{"formula": "Hf10C9 (hafnium carbide)", "sg": "#15", "xc": "r²SCAN", "elastic modulus c44 [GPa]": 179, "elastic modulus c55 [GPa]": 183, "elastic modulus c66 [GPa]": 180, "elastic modulus c15 [GPa]": 0.0, "elastic modulus c25 [GPa]": -6.3, "elastic modulus c35 [GPa]": 7.9}
{"formula": "Na3MnAs2 (sodium manganese arsenide)", "sg": "#72", "xc": "r²SCAN", "elastic modulus c44 [GPa]": 13.6, "elastic modulus c55 [GPa]": 17.1, "elastic modulus c66 [GPa]": 16.0}
{"formula": "ordered Hg0.25Cd0.75S", "sg": "#215", "xc": "r2SCAN+rVV10", "elastic modulus c11 [GPa]": 73.4, "elastic modulus c12 [GPa]": 57.3, "elastic modulus c44 [GPa]": 23.5}
{"formula": "TiFe6Ge (titanium iron germanide)", "sg": "#123", "xc": "r²SCAN", "elastic modulus c11 [GPa]": 247, "elastic modulus c12 [GPa]": 40.9, "elastic modulus c13 [GPa]": 144, "elastic modulus c33 [GPa]": 208, "elastic modulus c44 [GPa]": 95.5, "elastic modulus c66 [GPa]": 31.3}
{"formula": "orthorhombic copper zinc silicon selenide", "xc": "r²SCAN", "elastic modulus c11 [GPa]": 112, "elastic modulus c12 [GPa]": 53.0, "elastic modulus c13 [GPa]": 40.1, "elastic modulus c22 [GPa]": 112, "elastic modulus c23 [GPa]": 41.3, "elastic modulus c33 [GPa]": 144}
{"formula": "BaTa2N4 (barium tantalum nitride)", "sg": "#9", "xc": "r²SCAN", "elastic modulus c11 [GPa]": 80.0, "elastic modulus c12 [GPa]": 35.6, "elastic modulus c13 [GPa]": 51.9, "elastic modulus c22 [GPa]": 45.3, "elastic modulus c23 [GPa]": 17.3, "elastic modulus c33 [GPa]": 58.5}
{"formula": "Ti3CS3", "sg": "P21/m", "xc": "r²SCAN", "elastic modulus c11 [GPa]": 180, "elastic modulus c12 [GPa]": 47.9, "elastic modulus c13 [GPa]": 30.6, "elastic modulus c22 [GPa]": 250, "elastic modulus c23 [GPa]": 33.0, "elastic modulus c33 [GPa]": 167}
{"formula": "YAuOS", "sg": "#17", "xc": "r²SCAN", "elastic modulus c11 [GPa]": 111, "elastic modulus c12 [GPa]": 43.1, "elastic modulus c13 [GPa]": 35.2, "elastic modulus c22 [GPa]": 191, "elastic modulus c23 [GPa]": 42.9, "elastic modulus c33 [GPa]": 111}